DFT results

At the DFT (r2SCAN) level, YSc2Te in Cmcm, No. 63 shows a density ρ of 4.96 g/cm³, a decomposition energy (negative if stable) of 46 meV per atom, a cohesive energy Ec of 4.34 eV/atom and a density of states at the Fermi level of 0.77 per eV per atom.
At the DFT (r2SCAN) level, Ca2CuGa in P2_1/m, No. 11 shows a formation energy of -0.31 eV/atom.
According to DFT (r2SCAN), Ce3Pd4Si4 in Immm has a calculated VBM–CBM gap of 0.00 eV.
At the DFT (r2SCAN) level, CaHf4N5 in R-3m, No. 166 shows a formation energy of -1.87 eV/atom.
According to hybrid DFT (HSE06), Tl2ZnGeTe4 in I-42m, No. 121 has a net magnetization of 0.00 μB/atom.
According to DFT (r2SCAN), the (010) surface of Sr4Hf3TiO12 in P-1 has a surface energy of 1.40 J m-2.
At the r2SCAN+rVV10 level, Hf5Si3N in P6_3/mcm, No. 193 shows a V/N of 16.1 Å³ per atom.
According to DFT (r2SCAN), eta-carbide-type Ti3Cu3O has a net magnetization of 0.20 μB/atom.
According to hybrid DFT (HSE06), Sr7HfN6 in Pbcn, No. 60 has a calculated min. direct gap of 2.04 eV and a calculated electronic band gap Eg with SOC included of 2.04 eV.
According to an optimally tuned hybrid (PBE-based, with a spin-orbit correction), NaAlTe2 in I4/mcm, No. 140 has a calculated band gap indirectness (E_dir − Eg) from the optimally tuned hybrid of 0.13 eV.
According to the study of a defect (r2SCAN, against HSE06's band edges), a C interstitial defect in indium monosulfide in I4/mmm, No. 139 has a mid-gap defect formation energy in the most favourable chemical-potential limit of 3.49 eV and an energy to form the interstitial from its elemental reservoir at a mid-gap Fermi level of 3.49 eV.
According to DFT (r2SCAN), In2V2O7 in C2/m, No. 12 has a highest magnetic moment on any atom of 0.76 μB, a magnetic polarization J of 0.00 T and an energy change from FM to the most stable non-FM ordering of -1 meV per magnetic atom.